DFT (PBEsol) gives FeNi in R3̄m a formation energy per atom of 0.0 eV/atom.

DFT (PBE) gives SmCo9Ge4 in I4/mcm a formation energy per atom of -0.3 eV/atom.

DFT (PBEsol) gives N₂TaV in P6̄m2 a formation energy per atom of -1.3 eV/atom.

PBEsol+D3 predicts that SnO2 in P6422 has a formation energy per atom of -1.1 eV/atom. In experiments on SnO2 (P42/mnm), the formation enthalpy is -577.6 kJ/mol (298 K).

DFT (r2SCAN) gives CuLaO₆SrTe in F4̄3m a formation energy per atom of -2.1 eV/atom.

DFT (PBEsol) gives InTeTh in P4/nmm a formation energy per atom of -0.8 eV/atom.

DFT (PBE) predicts that CuPd₂Sn in P2₁/m (remark: doubtful: it includes the strain energy of another functional's geometry) has a formation energy per atom of -0.4 eV/atom.

DFT (PBE) predicts that Ru2Cu3Al5 in P4/mmm has a formation energy per atom of -0.4 eV/atom.

revPBE gives AgK₂S₄Sb in Fddd a formation energy per atom of -0.6 eV/atom.

DFT (r2SCAN) gives GaP₄Sb₃ in Cm (remark: doubtful: it includes the strain energy of another functional's geometry) a formation energy per atom of 0.1 eV/atom.

DFT (LDA) predicts that SiTa₂Ti₃ in P6₃/mmc (remark: doubtful: it includes the strain energy of another functional's geometry) has a formation energy per atom of -0.2 eV/atom.

PET-OMAD-S (machine-learned potential) predicts that AlIn2N3 in C2/m (remark: doubtful: it includes the strain energy of another functional's geometry) has a formation energy per atom of 0.0 eV/atom.

MACE-MPA-0 (machine-learned potential) predicts that In₃O₆Sc in R32 has a formation energy per atom of -2.2 eV/atom.

PET-MAD-S 1.6 (machine-learned potential) predicts that MoN₂Ti in P6̄m2 has a formation energy per atom of -1.1 eV/atom.

DFT (PBE) predicts that GaP₂Rb₃ in C2/c has a formation energy per atom of -0.4 eV/atom.

MACE-MPA-0 (machine-learned potential) gives Ga₅PSb₄ in Imm2 a formation energy per atom of -0.2 eV/atom.